TiSiO4 in F-43m | r2SCAN | position of the strongest infrared absorption band 932 1/cm | intensity of the strongest IR band 7245 km/mol | summed IR intensity ΣI_IR 8362 km/mol | maximum polar-mode LO frequency ωLO 1138 1/cm
PbCo₃(P₂O₇)₂ in P2₁/c | r2SCAN+U and HSE06 | position of the strongest infrared absorption band 987 1/cm | intensity of the strongest IR band 1671 km/mol | summed IR intensity ΣI_IR 16113 km/mol | maximum polar-mode LO frequency ωLO 1218 1/cm
HfTiO₄ (hafnium titanate) in P1̄ | r2SCAN | position of the strongest infrared absorption band 481 1/cm | intensity of the strongest IR band 1409 km/mol | summed IR intensity ΣI_IR 8433 km/mol | maximum polar-mode LO frequency ωLO 831 1/cm
GaCrSbO₆ in P4₂nm | r2SCAN+U and HSE06 | position of the strongest infrared absorption band 460 1/cm | intensity of the strongest IR band 3105 km/mol | summed IR intensity ΣI_IR 10886 km/mol | maximum polar-mode LO frequency ωLO 806 1/cm
MgZrWO₆ in P4₂nm | r2SCAN | position of the strongest infrared absorption band 240 1/cm | intensity of the strongest IR band 2927 km/mol | summed IR intensity ΣI_IR 14058 km/mol | maximum polar-mode LO frequency ωLO 869 1/cm
SrMg5Bi4 in P-3m1 | r2SCAN+rVV10 and r2SCAN | position of the strongest infrared absorption band 199 1/cm | intensity of the strongest IR band 1150 km/mol | summed IR intensity ΣI_IR 3437 km/mol | maximum polar-mode LO frequency ωLO 243 1/cm
Rb2Li5B7O14 in Ama2 | r2SCAN | position of the strongest infrared absorption band 1465 1/cm | intensity of the strongest IR band 2167 km/mol | summed IR intensity ΣI_IR 20099 km/mol | maximum polar-mode LO frequency ωLO 1539 1/cm
Na₂HgO₂ in I4/mmm | r2SCAN | position of the strongest infrared absorption band 615 1/cm | intensity of the strongest IR band 691 km/mol | summed IR intensity ΣI_IR 1344 km/mol | maximum polar-mode LO frequency ωLO 709 1/cm
ErCu3Fe4O12 in Im-3 | r2SCAN+U and PBEsol+U | position of the strongest infrared absorption band 503 1/cm | intensity of the strongest IR band 11726 km/mol | summed IR intensity ΣI_IR 19389 km/mol | maximum polar-mode LO frequency ωLO 614 1/cm
Sc2AlF9 in P-3m1 | r2SCAN | position of the strongest infrared absorption band 579 1/cm | intensity of the strongest IR band 1471 km/mol | summed IR intensity ΣI_IR 5728 km/mol | maximum polar-mode LO frequency ωLO 729 1/cm
CsGdMo₂O₈ in P2/c | r2SCAN and HSE06 | position of the strongest infrared absorption band 762 1/cm | intensity of the strongest IR band 2412 km/mol | summed IR intensity ΣI_IR 8528 km/mol | maximum polar-mode LO frequency ωLO 966 1/cm
Hg₃Te₂Cl₂ in I2₁3 | r2SCAN+rVV10 and r2SCAN | position of the strongest infrared absorption band 94 1/cm | intensity of the strongest IR band 420 km/mol | summed IR intensity ΣI_IR 918 km/mol | maximum polar-mode LO frequency ωLO 186 1/cm
Ag₂ZnCoF₆ in P2₁/c | r2SCAN+U and HSE06 | position of the strongest infrared absorption band 197 1/cm | intensity of the strongest IR band 265 km/mol | summed IR intensity ΣI_IR 2109 km/mol | maximum polar-mode LO frequency ωLO 488 1/cm
Ca2SeS in R-3m | r2SCAN | position of the strongest infrared absorption band 211 1/cm | intensity of the strongest IR band 932 km/mol | summed IR intensity ΣI_IR 1509 km/mol | maximum polar-mode LO frequency ωLO 318 1/cm
CsSmSiS₄ in P2₁2₁2₁ | r2SCAN+rVV10 and r2SCAN | position of the strongest infrared absorption band 501 1/cm | intensity of the strongest IR band 406 km/mol | summed IR intensity ΣI_IR 2175 km/mol | maximum polar-mode LO frequency ωLO 587 1/cm
Ba2ZnSe3 in Pnma | r2SCAN+rVV10 and r2SCAN | position of the strongest infrared absorption band 128 1/cm | intensity of the strongest IR band 387 km/mol | summed IR intensity ΣI_IR 1144 km/mol | maximum polar-mode LO frequency ωLO 226 1/cm